When TiHfPb2O6 (P4/mmm, tetragonal) (started as Pmmm) is calculated with r2SCAN, the energy difference ΔE with respect to the P4/mmm phase is 0.00 meV per atom.
When ZrHfS3Se (P3m1, trigonal) is calculated with PBE+D3(BJ), the formation energy is -1.6 eV/atom.